Computed values

α-cristobalite SiO2(101) with 4.9 single silanols per nm², band of the Mo-N stretch of N bonded to C and Mo (mixed with the rock of CH3 bonded to C; C-N stretch of N bonded to C and Mo; one mode per cell) at the reacting site after the step O-H* + Mo(NtBu)2(NMe2)2 → O-Mo(NtBu)2(NMe2)* + HNMe2, 1.6 nm² cell by r²SCAN+rVV10 (remark: such values missed their lab check in r2SCAN+rVV10; the product may have lower forms) -> harmonic wavenumber 1118 cm-1
otherwise hydrogen-terminated Si(110) surface, band of the torsion of SiH bonded to Si (mixed with the wag of H bonded to two Si; one mode per cell) at the reacting site after the step Si2H5* → SiH* + SiH4(g) (at two bonded surface atoms (Si-Si2H5 and Si-H)), computational cell 1.3 nm² in area by rev-vdW-DF2 (remark: the product may have lower forms; less sure, as it couples to atoms that were held) -> harmonic wavenumber 432 cm-1